Computed values

G0W0@ωB97X-D3(BJ)//ωB97X-D3(BJ) run on gaseous ScCl2(OiPr), name: dichloro(isopropoxo)scandium (remark: not checked against measurements) finished: binding energy of occupied level 19, counted from the highest, with levels of like energy grouped = 39.9 eV
G0W0@ωB97X-D3(BJ)//ωB97X-D3(BJ) run on gaseous VH(OEt)3, name: triethoxohydridovanadium (remark: not checked against measurements) finished: binding energy of occupied level 19, counted from the highest, with levels of like energy grouped = 23.9 eV, binding energy of occupied level 20, counted from the highest, with levels of like energy grouped = 30.1 eV
G0W0@ωB97X-D3(BJ)//ωB97X-D3(BJ) run on gaseous MoCp2(OH)2, name: bis(cyclopentadienyl)dihydroxomolybdenum (remark: not checked against measurements) finished: binding energy of occupied level 19, counted from the highest, with levels of like energy grouped = 22.8 eV, binding energy of occupied level 20, counted from the highest, with levels of like energy grouped = 27.1 eV, binding energy of occupied level 21, counted from the highest, with levels of like energy grouped = 27.5 eV, binding energy of occupied level 22, counted from the highest, with levels of like energy grouped = 27.8 eV
G0W0@ωB97X-D3(BJ)//ωB97X-D3(BJ) run on gaseous FeO(OH)2, name: dihydroxooxoiron (remark: not checked against measurements) finished: binding energy of occupied level 19, counted from the highest, with levels of like energy grouped = 29.3 eV, binding energy of occupied level 20, counted from the highest, with levels of like energy grouped = 30.7 eV
G0W0@ωB97X-D3(BJ)//ωB97X-D3(BJ) run on gaseous W(CO)4(thf), name: tetracarbonyl(tetrahydrofuran)tungsten (remark: not checked against measurements) finished: binding energy of occupied level 19, counted from the highest, with levels of like energy grouped = 18.0 eV, binding energy of occupied level 20, counted from the highest, with levels of like energy grouped = 18.5 eV, binding energy of occupied level 21, counted from the highest, with levels of like energy grouped = 18.5 eV, binding energy of occupied level 22, counted from the highest, with levels of like energy grouped = 21.2 eV, binding energy of occupied level 23, counted from the highest, with levels of like energy grouped = 21.3 eV, binding energy of occupied level 24, counted from the highest, with levels of like energy grouped = 25.3 eV
G0W0@ωB97X-D3(BJ)//ωB97X-D3(BJ) run on gaseous OsOCl3, name: trichlorooxoosmium (remark: not checked against measurements) finished: binding energy of occupied level 19, counted from the highest, with levels of like energy grouped = 30.5 eV
G0W0@ωB97X-D3(BJ)//ωB97X-D3(BJ) run on gaseous SiF2(NEt2), name: (diethylamido)difluorosilicon (remark: not checked against measurements) finished: binding energy of occupied level 19, counted from the highest, with levels of like energy grouped = 17.4 eV, binding energy of occupied level 20, counted from the highest, with levels of like energy grouped = 17.5 eV, binding energy of occupied level 21, counted from the highest, with levels of like energy grouped = 18.6 eV, binding energy of occupied level 22, counted from the highest, with levels of like energy grouped = 20.1 eV, binding energy of occupied level 23, counted from the highest, with levels of like energy grouped = 21.3 eV, binding energy of occupied level 24, counted from the highest, with levels of like energy grouped = 23.5 eV
G0W0@ωB97X-D3(BJ)//ωB97X-D3(BJ) run on gaseous NiMe2, name: dimethylnickel (remark: not checked against measurements; a ground state's spin is unsure) finished: binding energy of occupied level 19, counted from the highest, with levels of like energy grouped = 13.9 eV, binding energy of occupied level 20, counted from the highest, with levels of like energy grouped = 21.5 eV
G0W0@ωB97X-D3(BJ)//ωB97X-D3(BJ) run on gaseous CoCp(CO)(NMe3), name: carbonyl(cyclopentadienyl)(trimethylamine)cobalt (remark: not checked against measurements; a ground state's spin is unsure) finished: binding energy of occupied level 19, counted from the highest, with levels of like energy grouped = 13.5 eV, binding energy of occupied level 20, counted from the highest, with levels of like energy grouped = 13.9 eV, binding energy of occupied level 21, counted from the highest, with levels of like energy grouped = 14.6 eV, binding energy of occupied level 22, counted from the highest, with levels of like energy grouped = 14.7 eV, binding energy of occupied level 23, counted from the highest, with levels of like energy grouped = 14.8 eV, binding energy of occupied level 24, counted from the highest, with levels of like energy grouped = 15.0 eV
G0W0@ωB97X-D3(BJ)//ωB97X-D3(BJ) run on gaseous Co(SiCl3)(CO)2, name: dicarbonyl(trichlorosilyl)cobalt (remark: not checked against measurements; a ground state's spin is unsure) finished: binding energy of occupied level 19, counted from the highest, with levels of like energy grouped = 13.0 eV, binding energy of occupied level 20, counted from the highest, with levels of like energy grouped = 13.1 eV, binding energy of occupied level 21, counted from the highest, with levels of like energy grouped = 13.9 eV, binding energy of occupied level 22, counted from the highest, with levels of like energy grouped = 13.9 eV, binding energy of occupied level 23, counted from the highest, with levels of like energy grouped = 14.0 eV, binding energy of occupied level 24, counted from the highest, with levels of like energy grouped = 15.7 eV
G0W0@ωB97X-D3(BJ)//ωB97X-D3(BJ) run on gaseous ZrCl2(OiPr), name: dichloro(isopropoxo)zirconium (remark: not checked against measurements) finished: binding energy of occupied level 19, counted from the highest, with levels of like energy grouped = 37.1 eV, binding energy of occupied level 20, counted from the highest, with levels of like energy grouped = 37.9 eV
G0W0@ωB97X-D3(BJ)//ωB97X-D3(BJ) run on gaseous Ru(chd)(CO), name: carbonyl(1,3-cyclohexadiene)ruthenium (remark: not checked against measurements) finished: binding energy of occupied level 19, counted from the highest, with levels of like energy grouped = 23.8 eV, binding energy of occupied level 20, counted from the highest, with levels of like energy grouped = 26.1 eV, binding energy of occupied level 21, counted from the highest, with levels of like energy grouped = 33.3 eV
G0W0@ωB97X-D3(BJ)//ωB97X-D3(BJ) run on gaseous Ti(NHMe)(NMe2)3, name: tris(dimethylamido)(methylamido)titanium (remark: not checked against measurements) finished: binding energy of occupied level 19, counted from the highest, with levels of like energy grouped = 26.8 eV
G0W0@ωB97X-D3(BJ)//ωB97X-D3(BJ) run on gaseous SiMe2(NEt2), name: (diethylamido)dimethylsilicon (remark: not checked against measurements) finished: binding energy of occupied level 19, counted from the highest, with levels of like energy grouped = 22.0 eV, binding energy of occupied level 20, counted from the highest, with levels of like energy grouped = 22.5 eV, binding energy of occupied level 21, counted from the highest, with levels of like energy grouped = 23.0 eV, binding energy of occupied level 22, counted from the highest, with levels of like energy grouped = 24.3 eV, binding energy of occupied level 23, counted from the highest, with levels of like energy grouped = 27.6 eV
G0W0@ωB97X-D3(BJ)//ωB97X-D3(BJ) run on gaseous Ir(Me-amd)(CO)2, name: dicarbonyl(N,N'-dimethylacetamidinato)iridium (remark: not checked against measurements) finished: binding energy of occupied level 19, counted from the highest, with levels of like energy grouped = 18.5 eV, binding energy of occupied level 20, counted from the highest, with levels of like energy grouped = 19.0 eV, binding energy of occupied level 21, counted from the highest, with levels of like energy grouped = 21.5 eV, binding energy of occupied level 22, counted from the highest, with levels of like energy grouped = 23.4 eV, binding energy of occupied level 23, counted from the highest, with levels of like energy grouped = 24.2 eV, binding energy of occupied level 24, counted from the highest, with levels of like energy grouped = 26.8 eV
G0W0@ωB97X-D3(BJ)//ωB97X-D3(BJ) run on gaseous InMe(NEtMe), name: (ethylmethylamido)(methyl)indium (remark: not checked against measurements) finished: binding energy of occupied level 19, counted from the highest, with levels of like energy grouped = 23.9 eV, binding energy of occupied level 20, counted from the highest, with levels of like energy grouped = 24.0 eV, binding energy of occupied level 21, counted from the highest, with levels of like energy grouped = 24.0 eV, binding energy of occupied level 22, counted from the highest, with levels of like energy grouped = 26.9 eV